Computed values

Calculations on trigonal Sb7Te in #156 with LDA yield a density of 6.75 g/cm³, an energy above competing phases of 119 meV/atom and a states at Fermi level of 0.33 per eV per atom.
With r2SCAN, we obtain for tetragonal BaLa2ZnO5 in #140 a density of 6.74 g/cm³, an energy above competing phases of -18 meV/atom and a cohesive energy of 5.90 eV/atom.
With r2SCAN, we obtain for hexagonal La5Sn3 in #193 a density of 6.27 g/cm³, an energy above competing phases of -10 meV/atom, a cohesive energy of 4.51 eV/atom and a states at Fermi level of 0.56 per eV per atom.
With r2SCAN+rVV10, we obtain for monoclinic LiCa3AlAs2S2 in #14 a density of 3.12 g/cm³, an energy above competing phases of -26 meV/atom and a cohesive energy of 4.39 eV/atom.